Computed values

crystal  symmetry  system  method  remark  ZPE-uncorrected E$_{bind}$(He_i–vacancy) with attraction taken as positive [eV]  vacancy trapping energy of interstitial helium with zero-point correction (positive when trapping is favorable) [eV]
Ti$_2$N  P4$_2$/mnm  He bound to the Ti vacancy, He in 3-fold N coordination  DFT (r2SCAN)  not checked against measurements  1.91  1.90